Computed values

| compound | symmetry | system | theory | remark | result |
|---|---|---|---|---|---|
| TaMo | Cmmm | (010) surface, 6.9 Å film | PBEsol | - | nearest-neighbor distance averaged over all atoms 2.721 angstrom; slab thickness between the outermost nuclei 4.649 angstrom; closest atom–atom distance 2.705 angstrom |
| 3R-WS2 | R3m | sheet, 2 layers | PBE+D3(BJ) | doubtful | electron affinity (EA) 3.8 eV |
| BiSbTe3 | #10 | two-dimensional (2D) nanosheet, 1L | PBE+D3(BJ) | - | nearest-neighbor distance averaged over all atoms 3.032 angstrom; separation of the outermost nuclei along the surface normal 7.529 angstrom; a-axis length 4.282 angstrom; b-axis lattice constant 7.437 angstrom |
| TaSe2 | - | two-dimensional (2D) nanosheet | PBEsol | - | a-axis length 3.423 angstrom; nearest-neighbor distance averaged over all atoms 2.587 angstrom; separation of the outermost nuclei along the surface normal 3.339 angstrom; average bond length from Se to its 3 closest atoms 2.587 angstrom |
| AlBSb2 | #160 | (11-20)-oriented surface, 6.0 Å thick | PBEsol | - | DOS within ~0.2 eV of EF 0.287 states/eV per atom |
| NiSn | #62 | (010)-oriented surface, 9.5 Å thick | r2SCAN+rVV10 | - | DOS within ~0.2 eV of EF 0.512 states/eV per atom |
| CdHg4ZnSe3Te3 | #8 | - | AM05 | doubtful: it includes the strain energy of another functional's geometry | mixing enthalpy with respect to Cm Cd5ZnSe3Te3 and Cm Hg5ZnSe3Te3 -4.039 meV atom⁻¹ |
| ordered AlP0.2As0.6Sb0.2 | #44 | neutral As vacancy (VAs) (site 2 of 3), 30 atoms per supercell | LDA | doubtful | net magnetic moment of the simulation cell (spin only) 0.394 μB; max. atomic spin moment ms 0.060 μB |